At the LAK + Landauer transport level, Cl at the Σ9 (111)/(-1-15)[1-10] asymmetric tilt grain boundary in fcc Cu (substitutional at Cu site, 3.01 solute atoms/nm²) (remark: the same calculation in r2SCAN missed its lab check on pure metals' clean boundaries; a lower structure may exist; the solute changed the boundary's structure; may not be converged) shows an additional specific resistance due to the solute of 0.335 fΩ m², an AR of 0.481 fΩ m², a mean reflection coefficient for electrons arriving from the (111) grain of 34.7 %, a mean reflection coefficient for electrons arriving from the (-1-15) grain of 35.4 % and a ballistic Landauer conductance per unit area of 0.7281 ×10¹⁵ S/m².
According to r2SCAN + Landauer transport, Cu at the Σ7 (321) symmetric tilt boundary with a [-111] tilt axis in fcc rhodium (substitutional at Rh site, 3.7 solute atoms/nm²) (remark: this method missed its lab check on pure metals' clean boundaries; may not be converged) has an additional specific resistance due to the solute of -0.054 fΩ m², an AR of 0.449 fΩ m², an average probability of electron reflection of 51.0 % and a ballistic Landauer conductance per unit area of 1.134 ×10¹⁵ S/m².
At the PBEsol + Landauer transport level, B at the Σ5 (310)[001] symmetric tilt grain boundary in bcc Mo (interstitial dopant, areal concentration 3.19×10¹⁸ m⁻²) (remark: the same calculation in r2SCAN missed its lab check on pure metals' clean boundaries; the solute changed the boundary's structure) shows an additional specific resistance due to the solute of 0.261 fΩ m², an AR of 0.897 fΩ m², an average probability of electron reflection of 53.2 % and a ballistic Landauer conductance per unit area of 0.5931 ×10¹⁵ S/m².
According to LAK + Landauer transport, Σ3 (112)[1-10] symmetric tilt grain boundary of CsCl-structured NiAl with substitutional Cu on Ni sites (boundary loaded with 1.24 solute atoms per nm²) (remark: the same calculation in r2SCAN missed its lab check on pure metals' clean boundaries; may not be converged) has an additional specific resistance due to the solute of 0.007 fΩ m², an AR of 0.313 fΩ m², an average probability of electron reflection of 24.7 % and a ballistic Landauer conductance per unit area of 0.7878 ×10¹⁵ S/m².
According to r2SCAN + Landauer transport, interstitial O at the asymmetric 53° grain boundary (12 -10 -2 3)/(-4 -6 10 13) in hcp Ru (site no. 65 of 161 in order of increasing energy from a machine-learning potential, 0.77 solutes per nm²) (remark: this method missed its lab check on pure metals' clean boundaries) has an additional specific resistance due to the solute of 0.069 fΩ m², an AR of 0.856 fΩ m², a ⟨R⟩ from the (12 -10 -2 3) grain side of 54.1 %, a ⟨R⟩ from the (-4 -6 10 13) grain side of 61.0 % and a ballistic Landauer conductance per unit area of 0.6727 ×10¹⁵ S/m².
According to LAK + Landauer transport, Σ3 (112)[1-10] symmetric tilt grain boundary of CsCl-structured RuAl with substitutional Cl on Ru sites (boundary loaded with 4.59 solute atoms per nm²) (remark: the same calculation in r2SCAN missed its lab check on pure metals' clean boundaries; may not be converged) has an additional specific resistance due to the solute of 2.72 fΩ m², an AR of 3.42 fΩ m², an average probability of electron reflection of 82.3 % and a ballistic Landauer conductance per unit area of 0.2411 ×10¹⁵ S/m².